DFT results

crystal & case & theory & remark & result \\
\hline
a-InZnO (In:Zn = 1:1) & Zn atom (bonded to 4 O at 1.92 to 2.12 Å), quenched structure 2, no defects & LAK on r²SCAN geometries & such values missed their lab check; a learned potential made the glass & nuclear quadrupole coupling constant C_Q of ⁶⁷Zn 21.6 MHz \\
underdense amorphous InGaZnO$_4$ of density 4.75 g/cm³ & Zn atom (bonded to 4 O; 2.41 Å from the defect) at interstitial H (charge +1; as a hydroxyl; nearest metals Zn at 2.4 Å, In at 2.5 Å, Zn at 2.8 Å, Zn at 2.9 Å and Ga at 3.2 Å) & HSE06 on r²SCAN geometries & such values missed their lab check; a learned potential made the glass; includes a lasting rearrangement of the glass & nuclear quadrupole coupling constant C_Q of ⁶⁷Zn -31.1 MHz \\
In-Ga-Zn oxide (amorphous, 5:1:6 metal atomic ratio) & Zn atom (bonded to 4 O; 3.81 Å from the defect) at an O vacancy (charge 0; the missing O was bonded to 2 In and 2 Zn; nearest metals Zn at 2.1 Å, In at 2.3 Å, Zn at 2.3 Å, In at 2.5 Å and Zn at 2.9 Å) & LAK on r²SCAN geometries & such values missed their lab check; a learned potential made the glass; it may ionize in a larger cell & nuclear quadrupole coupling constant C_Q of ⁶⁷Zn -11.3 MHz \\
amorphous In-Zn oxide (In:Zn = 1:3) & Zn atom (bonded to 4 O; 2.68 Å from the defect) at interstitial H (charge +1; as a hydroxyl; nearest metals Zn at 2.5 Å, Zn at 2.5 Å, Zn at 2.6 Å, Zn at 2.6 Å and Zn at 2.6 Å) & r²SCAN & such values missed their lab check; a learned potential made the glass; includes a lasting rearrangement of the glass & nuclear quadrupole coupling constant C_Q of ⁶⁷Zn 18.3 MHz; η$_Q$ 0.74 \\
In-Ga-Zn oxide (amorphous, 2:2:1 metal atomic ratio) & Zn atom (bonded to 3 O at 1.90 to 2.00 Å), quenched structure 7, no defects & r²SCAN & such values missed their lab check; a learned potential made the glass & nuclear quadrupole coupling constant C_Q of ⁶⁷Zn 39.3 MHz; η$_Q$ 0.65 \\
In-Ga-Zn oxide (amorphous, 1:3:6 metal atomic ratio) & Zn atom (bonded to 4 O; 3.78 Å from the defect) at an O vacancy (charge 0; the missing O was bonded to 1 In, 1 Ga and 2 Zn; nearest metals Ga at 1.7 Å, Zn at 1.7 Å, Zn at 1.9 Å, In at 2.8 Å and Ga at 3.5 Å) & HSE06 on r²SCAN geometries & such values missed their lab check; a learned potential made the glass & nuclear quadrupole coupling constant C_Q of ⁶⁷Zn 17.0 MHz \\
amorphous In-Ga-Zn oxide (In:Ga:Zn = 2:1:3) & Zn atom (bonded to 5 O; 3.04 Å from the defect) at interstitial H (charge +1; as a hydroxyl; nearest metals Zn at 2.5 Å, In at 2.7 Å, In at 2.7 Å, In at 2.7 Å and Zn at 2.9 Å) & LAK on r²SCAN geometries & such values missed their lab check; a learned potential made the glass; includes a lasting rearrangement of the glass & nuclear quadrupole coupling constant C_Q of ⁶⁷Zn 19.6 MHz \\
In-Ga-Zn oxide (amorphous, 4:2:3 metal atomic ratio) & Zn atom (bonded to 3 O and 1 H; to 4 O without the defect; 1.96 Å from the defect) at an O vacancy holding one H (charge +1; as H on metal; the missing O was bonded to 1 In, 1 Ga and 2 Zn; nearest metals Ga at 1.7 Å, Zn at 2.1 Å, In at 2.5 Å, Zn at 2.8 Å and Zn at 3.5 Å) & LAK on r²SCAN geometries & such values missed their lab check; a learned potential made the glass & nuclear quadrupole coupling constant C_Q of ⁶⁷Zn -41.3 MHz \\
In-Ga-Zn oxide (amorphous, 3:1:1 metal atomic ratio) & Zn atom (bonded to 4 O; 2.85 Å from the defect) at interstitial H (charge +1; as a hydroxyl; nearest metals Ga at 2.4 Å, Zn at 2.7 Å, Zn at 2.8 Å, Zn at 2.9 Å and Ga at 3.0 Å) & LAK on r²SCAN geometries & such values missed their lab check; a learned potential made the glass & nuclear quadrupole coupling constant C_Q of ⁶⁷Zn 29.0 MHz \\
In-Ga-Zn oxide (amorphous, 1:3:2 metal atomic ratio) & Zn atom (bonded to 5 O; to 4 O without the defect; 2.70 Å from the defect) at interstitial H (charge +1; as a hydroxyl; nearest metals Ga at 2.3 Å, Zn at 2.4 Å, Zn at 2.7 Å, Zn at 2.7 Å and Ga at 3.2 Å) & r²SCAN & such values missed their lab check; a learned potential made the glass & nuclear quadrupole coupling constant C_Q of ⁶⁷Zn 14.3 MHz; η$_Q$ 0.57 \\
a-GaZnO (Ga:Zn = 1:5) & Zn atom (bonded to 4 O at 1.95 to 2.03 Å), quenched structure 2, no defects & HSE06 on r²SCAN geometries & such values missed their lab check; a learned potential made the glass & nuclear quadrupole coupling constant C_Q of ⁶⁷Zn -12.4 MHz \\
amorphous In-Ga-Zn oxide (In:Ga:Zn = 2:3:1) & Zn atom (bonded to 5 O; to 4 O without the defect; 2.44 Å from the defect) at interstitial H (charge -1; as a hydroxyl; nearest metals Zn at 2.4 Å, In at 2.5 Å, In at 2.5 Å, In at 2.6 Å and In at 2.9 Å) & LAK on r²SCAN geometries & such values missed their lab check; a learned potential made the glass; metals trap two of the electrons, and in HSE06 such forms are almost never as stable as charge +1; includes a lasting rearrangement of the glass; the sign means little, as η is near 1 & nuclear quadrupole coupling constant C_Q of ⁶⁷Zn -18.0 MHz \\
a-GaZnO (Ga:Zn = 1:2) & Zn atom (bonded to 4 O; 2.69 Å from the defect) at interstitial H (charge +1; as a hydroxyl; nearest metals Zn at 2.5 Å, Zn at 2.7 Å, Zn at 2.8 Å, Ga at 2.8 Å and Ga at 3.1 Å) & LAK on r²SCAN geometries & such values missed their lab check; a learned potential made the glass; includes a lasting rearrangement of the glass & nuclear quadrupole coupling constant C_Q of ⁶⁷Zn 15.2 MHz \\
In-Ga-Zn oxide (amorphous, 1:2:1 metal atomic ratio) & Zn atom (bonded to 3 O; to 4 O without the defect; 1.51 Å from the defect) at an O vacancy (charge 0; the missing O was bonded to 1 Ga and 3 Zn; nearest metals Zn at 1.5 Å, Zn at 1.6 Å, Zn at 1.6 Å, Ga at 2.7 Å and In at 3.5 Å) & LAK on r²SCAN geometries & such values missed their lab check; a learned potential made the glass; the sign means little, as η is near 1 & nuclear quadrupole coupling constant C_Q of ⁶⁷Zn 22.0 MHz \\
amorphous In-Ga-Zn oxide (In:Ga:Zn = 1:1:2) & Zn atom (bonded to 4 O; 3.29 Å from the defect) at an O vacancy (charge 0; the missing O was bonded to 2 In and 2 Zn; nearest metals Zn at 1.7 Å, In at 2.2 Å, In at 2.6 Å, Zn at 3.0 Å and Ga at 3.1 Å) & HSE06 on r²SCAN geometries & such values missed their lab check; a learned potential made the glass & nuclear quadrupole coupling constant C_Q of ⁶⁷Zn -25.0 MHz \\
amorphous In-Ga-Zn oxide (In:Ga:Zn = 3:1:2) & Zn atom (bonded to 5 O; 3.74 Å from the defect) at an O vacancy holding one H (charge +1; as H on metal; the missing O was bonded to 2 In, 1 Ga and 1 Zn; nearest metals In at 2.0 Å, In at 2.2 Å, Ga at 2.3 Å, Zn at 2.9 Å and Ga at 3.3 Å) & HSE06 on r²SCAN geometries & such values missed their lab check; a learned potential made the glass & nuclear quadrupole coupling constant C_Q of ⁶⁷Zn 14.0 MHz \\